DFT results

* 4H-SiC, magnesium dopant on a silicon site, 4H polytype, charge -1, spin 1/2, on the quasi-cubic site of Si, about Cs symmetry, nucleus: C with 4 Si at 1.87 to 1.90 Å, 6.4 Å from the atom with the most spin, mean of 2 alike: PBEsol on HSE06 geometries (remark: a mean over unlike nuclei or directions) isotropic HFCC for ¹³C 2.07 MHz, dipolar ¹³C hyperfine coupling constant T (A∥ = a_iso + 2T) 3.34 MHz, Voronoi atomic spin population ρ 0.029 electrons
* cubic diamond (C), boron–aluminum complex (B_C–Al_C), charge -1, spin 1/2, about C3v symmetry, nucleus: C with 3 C at 1.50 to 1.51 Å and 1 Al at 1.78 Å, 2.98 Å from the atom with the most spin, mean of 3 alike: r2SCAN on HSE06 geometries (remark: in a test radical the isotropic part was over 25% off the all-electron value) isotropic HFCC for ¹³C 10.6 MHz, dipolar ¹³C hyperfine coupling constant T (A∥ = a_iso + 2T) 3.24 MHz